{"formula": "lutetium bismuth manganese oxide Lu7Bi8MnO32", "sg": "C2", "case": "(010)-oriented surface", "xc": "r2SCAN meta-GGA", "E_surf [J/m^2]": 0.9}
{"formula": "iron rhodium silicide Fe3Rh4Si", "sg": "R-3m", "xc": "r2SCAN meta-GGA", "formation energy per atom [eV per atom]": -0.4}
{"formula": "beryllium oxide BeO", "sg": "P42/mnm", "case": "(100)-oriented surface", "xc": "r2SCAN+rVV10", "semilocal EA [eV]": -0.51, "depth of the valence band maximum below the vacuum level in semilocal DFT [eV]": 7.50, "experiment": "BeO (P63mc): electron affinity = 1.5 eV"}
{"formula": "Th3SiBi2", "sg": "Fddd", "xc": "r2SCAN+rVV10", "formation energy per atom [eV per atom]": -0.8}
{"formula": "terbium cobalt germanide TbCo2Ge2", "sg": "I4/mmm", "xc": "r2SCAN meta-GGA", "ρ [g cm⁻³]": 8.87, "E_hull (compound itself excluded from the hull) [meV atom⁻¹]": -63, "density of states at the Fermi level [per eV per atom]": 0.49}
{"formula": "Ca16SnGe15N32(121) surface", "sg": "I-4", "xc": "r2SCAN meta-GGA", "remark": "may be polar", "E_surf [J/m^2]": 1.8}
{"formula": "NaMoN2", "sg": "Pbca", "case": "(100) surface", "xc": "r2SCAN meta-GGA", "work function Φ [eV]": 3.4}
{"formula": "scandium titanium nitride Sc3Ti5N8", "sg": "R-3m", "xc": "r2SCAN+rVV10", "volume per atom [Å3/atom]": 10}
{"formula": "scandium titanium nitride Sc8TiN6", "sg": "R-3", "xc": "r2SCAN+rVV10", "total magnetic moment per atom [μB per atom]": 0.0}
{"formula": "AlTaO4", "sg": "C2/m", "xc": "derived from a search for surface states (r2SCAN)", "remark": "may differ on a face or cut of like energy", "surface-to-bulk band gap ratio (semilocal DFT) [%]": 92}
{"formula": "Pb3Fe2Te2O12", "sg": "Cc", "xc": "HSE06 hybrid DFT", "calculated E_gap [eV]": 3.3}
{"formula": "titanium nitride Ti8N5", "sg": "C2/m", "case": "neutral point defect V_N", "xc": "r2SCAN meta-GGA", "vacancy-induced change in total magnetic moment [μ_B]": 0.00}
{"formula": "Y-Ir-Cu compound Y4IrCu3", "sg": "Im-3m", "xc": "r2SCAN meta-GGA", "G [GPa]": 39, "elastic modulus [GPa]": 103}
{"formula": "Ag16Ge7RuO24(101) surface", "sg": "P1", "xc": "r2SCAN meta-GGA", "E_surf [J/m^2]": 0.7}
{"formula": "Ge4Se9", "sg": "Pca21", "xc": "HSE06+D3", "total magnetic moment per atom [μB per atom]": 0.0}
{"formula": "Ca2PO3N", "sg": "Pnma", "xc": "r2SCAN+rVV10", "calculated smallest valence-to-conduction band separation at the same k-point [eV]": 4.61}